Simulation summary

| compound | method | remark | result |
|---|---|---|---|
| the gas-phase reaction Ru(allyl)2(CO)2 + NH3 → Ru(allyl)(NH2)(CO)2 + propene | transition-state theory on ωB97M-V//PBE0-D3(BJ) | not checked against measurements; the saddle lies below the separated products; the barrier from the reactants' complex may be much higher | log10 of the rate per molecule in s⁻¹ at a co-reactant partial pressure of 100 Pa and 200 °C -6.8; log10 of the rate per molecule in s⁻¹ at a co-reactant partial pressure of 100 Pa and 300 °C -5.2; log10 of the rate per molecule in s⁻¹ at a co-reactant partial pressure of 100 Pa and 400 °C -4.1 |
| gas-phase reaction AlBr3 + HF → AlFBr2 + HBr | transition-state theory on r2SCAN-D4//PBE0-D3(BJ) | not checked against measurements; the saddle lies below the separated products; the reactants first form a complex; the barrier from the reactants' complex may be much higher; at the collision or kT/h limit | log10 of the rate per molecule in s⁻¹ at a co-reactant partial pressure of 100 Pa and 200 °C 6.9; log10 of the rate per molecule in s⁻¹ at a co-reactant partial pressure of 100 Pa and 300 °C 6.9; log10 of the rate per molecule in s⁻¹ at a co-reactant partial pressure of 100 Pa and 400 °C 6.9 |
| gas-phase reaction NiI2 + NH3 → NiI(NH2) + HI | transition-state theory on CCSD(T)//PBE0-D3(BJ) | not checked against measurements; the saddle lies below the separated products; the program warned about an electronic state; the barrier from the reactants' complex may be much higher | log10 of the rate per molecule in s⁻¹ at a co-reactant partial pressure of 100 Pa and 200 °C -2.7; log10 of the rate per molecule in s⁻¹ at a co-reactant partial pressure of 100 Pa and 300 °C -1.4; log10 of the rate per molecule in s⁻¹ at a co-reactant partial pressure of 100 Pa and 400 °C -0.4 |
| gas-phase reaction CaCp2 + H2O → CaCp(OH) + CpH | transition-state theory on CCSD(T)//PBE0-D3(BJ) | not checked against measurements; the saddle lies below the separated products; the barrier from the reactants' complex may be much higher | log10 of the rate per molecule in s⁻¹ at a co-reactant partial pressure of 100 Pa and 200 °C 0.3; log10 of the rate per molecule in s⁻¹ at a co-reactant partial pressure of 100 Pa and 300 °C 0.8; log10 of the rate per molecule in s⁻¹ at a co-reactant partial pressure of 100 Pa and 400 °C 1.2 |
| the gas-phase reaction SiHMe(OEt)2 + HF → SiHMeF(OEt) + EtOH | transition-state theory on CCSD(T)//PBE0-D3(BJ) | not checked against measurements; the barrier from the reactants' complex may be much higher | log10 of the rate per molecule in s⁻¹ at a co-reactant partial pressure of 100 Pa and 200 °C -4.2; log10 of the rate per molecule in s⁻¹ at a co-reactant partial pressure of 100 Pa and 300 °C -3.1; log10 of the rate per molecule in s⁻¹ at a co-reactant partial pressure of 100 Pa and 400 °C -2.3 |
| the gas-phase reaction La(OEt)3 + H2O → La(OH)(OEt)2 + EtOH | transition-state theory on PBE0-D3(BJ) | not checked against measurements; the saddle lies below the separated products; the reactants first form a complex; the barrier from the reactants' complex may be much higher | log10 of the rate per molecule in s⁻¹ at a co-reactant partial pressure of 100 Pa and 400 °C 6.8 |
| gas-phase reaction AsH2(tBu) + HF → AsH(tBu)F + H2 | transition-state theory on ωB97M-V//PBE0-D3(BJ) | not checked against measurements; the barrier from the reactants' complex may be much higher | log10 of the rate per molecule in s⁻¹ at a co-reactant partial pressure of 100 Pa and 200 °C -18.9; log10 of the rate per molecule in s⁻¹ at a co-reactant partial pressure of 100 Pa and 300 °C -15.1; log10 of the rate per molecule in s⁻¹ at a co-reactant partial pressure of 100 Pa and 400 °C -12.4 |
| gas-phase reaction BEt3 + HF → BEt2F + C2H6 | transition-state theory on r2SCAN-D4//PBE0-D3(BJ) | not checked against measurements; the barrier from the reactants' complex may be much higher | log10 of the rate per molecule in s⁻¹ at a co-reactant partial pressure of 100 Pa and 200 °C -3.7; log10 of the rate per molecule in s⁻¹ at a co-reactant partial pressure of 100 Pa and 300 °C -2.5; log10 of the rate per molecule in s⁻¹ at a co-reactant partial pressure of 100 Pa and 400 °C -1.7 |